Q: What does DFT-HSE06 give for CoPtSi4 (P4/mmm)?
A: The average DOS within approximately ±0.2 eV of the Fermi level is 0.198 states/eV per atom.

Q: What does DFT-PBEsol give for Y$_{2}$Ag$_{2}$Ga (Cmmm, orthorhombic)?
A: The average DOS within approximately ±0.2 eV of the Fermi level is 0.714 states/eV per atom, the Hill-averaged shear modulus G$_{H}$ is 26.37 GPa, the aggregate Young's modulus Y (VRH) is 70.62 GPa, the Poisson's ratio (Hill) is 0.339, the longitudinal sound velocity v$_{l}$ (polycrystalline) is 3.887 km/s and the transverse elastic wave velocity in the polycrystal is 1.919 km/s.

Task: estimate the HISS result for OsTlOCl$_{4}$ (C2/m, monoclinic) ((100)-plane biaxial strain: +3%, cell clamped out of plane).
Answer: average DOS within approximately ±0.2 eV of the Fermi level 0.298 states/eV per atom

Q: What does r2SCAN+SOC give for Ti$_{3}$Ru (Immm, orthorhombic)?
A: The average DOS within approximately ±0.2 eV of the Fermi level is 1.006 states/eV per atom and the mean Fermi speed is 2.727 10⁵ m/s.

Q: What does DFT-r2SCAN give for ZrNi$_{2}$Si$_{2}$ (I4/mmm, tetragonal) (at 10 GPa)?
A: The average DOS within approximately ±0.2 eV of the Fermi level is 0.541 states/eV per atom.

Task: estimate the r2SCAN+SOC result for LaAgTe (P4/nmm, tetragonal).
Answer: average DOS within approximately ±0.2 eV of the Fermi level 0.224 states/eV per atom

Q: What does WC give for InAg$_{2}$Sb (R$\bar{3}$m, rhombohedral)?
A: The average DOS within approximately ±0.2 eV of the Fermi level is 0.365 states/eV per atom and the mean Fermi speed is 8.258 10⁵ m/s.

Q: What does DFT-PBEsol give for HfZrCSb (P6$_{3}$mc, hexagonal)?
A: The average DOS within approximately ±0.2 eV of the Fermi level is 0.481 states/eV per atom.

Task: estimate the DFT-PBEsol result for ordered TaW$_{0.5}$Mo$_{0.5}$ (P4/mmm, tetragonal).
Answer: average DOS within approximately ±0.2 eV of the Fermi level 0.673 states/eV per atom, mean Fermi speed 6.708 10⁵ m/s, Hill-averaged shear modulus G$_{H}$ 84.47 GPa, aggregate Young's modulus Y (VRH) 228.2 GPa, elastic stiffness c11 394.1 GPa and elastic stiffness c12 186.7 GPa

Q: What does DFT-HSE06 give for Lu3C2 (P-3m1) (on the lattice of Y3C2)?
A: The average DOS within approximately ±0.2 eV of the Fermi level is 0.205 states/eV per atom.

Q: What does DFT (LDA) give for CaZnPN (P4/nmm, tetragonal) (same cell size and shape as CaNiPN)?
A: The average DOS within approximately ±0.2 eV of the Fermi level is 0.177 states/eV per atom.

Task: estimate the DFT (LDA) result for Ca$_{4}$AuCu (I422, tetragonal) (+1% (001) biaxial strain).
Answer: average DOS within approximately ±0.2 eV of the Fermi level 0.752 states/eV per atom

Task: estimate the SG4 result for ordered Sn$_{0.25}$Si$_{0.75}$ (Cmcm, orthorhombic) (-3% (001) biaxial strain).
Answer: average DOS within approximately ±0.2 eV of the Fermi level 0.171 states/eV per atom, strain energy per atom 18.55 meV per atom and half-trace of the in-plane stress tensor (compression negative) -3.924 GPa

Q: What does DFT-HSE06 give for SrAg$_{2}$GaGe (I4mm, tetragonal)?
A: The average DOS within approximately ±0.2 eV of the Fermi level is 0.326 states/eV per atom.

Q: What does DFT-r2SCAN give for Zr$_{3}$RhIn$_{3}$Ge$_{2}$ (P$\bar{6}$2m, hexagonal)?
A: The average DOS within approximately ±0.2 eV of the Fermi level is 0.803 states/eV per atom.

Task: estimate the DFT-HSE06 result for MgCdCu (P4/nmm, tetragonal) (same cell size and shape as MgAgCu).
Answer: average DOS within approximately ±0.2 eV of the Fermi level 0.188 states/eV per atom

Task: estimate the DFT-r2SCAN result for TiAu$_{2}$ (I4/mmm, tetragonal) (-1.2% (100) biaxial strain).
Answer: average DOS within approximately ±0.2 eV of the Fermi level 0.459 states/eV per atom, mean Fermi speed 3.151 10⁵ m/s, spin polarization P close to the Fermi level 42.17 %, largest single-site spin moment (m$_{max}$) 0.451 μB, strain energy per atom 1.310 meV per atom and half-trace of the in-plane stress tensor (compression negative) -0.860 GPa

Q: What does SCAN give for ZrInZn2 (I-4m2)?
A: The average DOS within approximately ±0.2 eV of the Fermi level is 0.718 states/eV per atom and the mean Fermi speed is 4.722 10⁵ m/s.

Q: What does DFT (LDA) give for Sr$_{2}$CuNi$_{2}$ (Immm, orthorhombic)?
A: The average DOS within approximately ±0.2 eV of the Fermi level is 0.486 states/eV per atom.

Task: estimate the DFT-HSE06 result for Au$_{3}$Sn (P6$_{3}$/mmc, hexagonal).
Answer: average DOS within approximately ±0.2 eV of the Fermi level 0.280 states/eV per atom

Task: estimate the DFT-PBEsol result for W$_{3}$Al$_{2}$ (P4/mbm, tetragonal) (same cell size and shape as Ta$_{3}$Al$_{2}$).
Answer: average DOS within approximately ±0.2 eV of the Fermi level 0.782 states/eV per atom

Q: What does HISS give for NiW3B4 (Cm)?
A: The average DOS within approximately ±0.2 eV of the Fermi level is 0.221 states/eV per atom.

Task: estimate the r2SCAN+SOC result for AgRu$_{2}$ (I4/mcm, tetragonal).
Answer: average DOS within approximately ±0.2 eV of the Fermi level 1.075 states/eV per atom

Task: estimate the SCAN result for cubic perovskite BaNbO$_{3}$ (Pm$\bar{3}$m, cubic) (at 15 GPa).
Answer: average DOS within approximately ±0.2 eV of the Fermi level 0.227 states/eV per atom